Formula  Space group  Method  Computed band gap [eV]
PtHf2Te6  P-3m1, No. 164  HSE06+D3(BJ)  0.00